Calculated properties

Task: estimate the r2SCAN result for hexagonal TiCrC (P-62m).
Answer: permittivity at 633 nm (ε1) 12 and permittivity at 633 nm (ε2) 31

Task: estimate the r2SCAN + SOC result for orthorhombic Cu<sub>2</sub>ZnO<sub>3</sub> (Pmmn).
Answer: orbital moments (spins along [1 −0.01 0], Cu) 0.024 μB and orbital moments (spins along [0.08 1 0], Cu) 0.034 μB

Q: What does r2SCAN give for tetragonal SrAgSi<sub>3</sub> (I4mm)?
A: The interband ε2 (0.5 eV) is 45, the interband ε2 (0.75 eV) is 19, the interband ε2 (1 eV) is 17, the interband ε2 (1.25 eV) is 18, the interband ε2 (1.5 eV) is 18 and the interband ε2 (2 eV) is 18.

Task: estimate the r2SCAN result for tetragonal Sr<sub>2</sub>IrPd<sub>3</sub>As<sub>4</sub> (P-4m2).
Answer: volume 20 Å³/atom

Q: What does r2SCAN give for Mg3NiPd2In3 (P-62m)?
A: The colour CIELAB (L*) is 83, the colour CIELAB (a*) is 5, the colour CIELAB (b*) is 5 and the colour CIELAB (C*) is 7.

Task: estimate the r2SCAN result for cubic Sc<sub>3</sub>Ir<sub>4</sub>Al<sub>8</sub> (Fm-3m).
Answer: wavelength (dip in reflectance) 670 nm and reflectance (dip in reflectance) 39 %

Q: What does r2SCAN+rVV10 give for monoclinic Na<sub>2</sub>In<sub>2</sub>GeS<sub>6</sub> (Cc)?
A: The field gradient Vzz (Ge) is 1.61 ×10²¹ V/m², the field gradient's asymmetry (Ge) is 0.64, the quadrupole coupling size (Ge) is 7.62 MHz and the highest NQR line (Ge) is 1.23 MHz.

Task: estimate the r2SCAN result for Zr3Ga (Pm-3n).
Answer: elastic constant (C11) 191 GPa, elastic constant (C12) 61.6 GPa and elastic constant (C44) 48.0 GPa

Task: estimate the r2SCAN result for monoclinic Sr<sub>5</sub>Si<sub>2</sub>N<sub>6</sub> (C2/m).
Answer: bulk over shear modulus 2.38, longitudinal sound speed 5.48 km/s, transverse sound speed 2.84 km/s, mean sound speed 3.18 km/s, Debye temperature 372 K and minimum lattice thermal conductivity 0.96 W/(m K)

Task: estimate the r2SCAN result for tetragonal Ti<sub>2</sub>PdSn (I4/mmm).
Answer: mean Bader charge (Ti) 1.08 e, mean Bader charge (Pd) -1.46 e and mean Bader charge (Sn) -0.70 e

Q: What does r2SCAN give for BaAu2Zn4 (Pnma)?
A: The volume is 21 Å³/atom.

Q: What does r2SCAN give for tetragonal CrNiPt<sub>14</sub> (P4/mmm)?
A: The calculated band gap with spin-orbit coupling is 0.00 eV.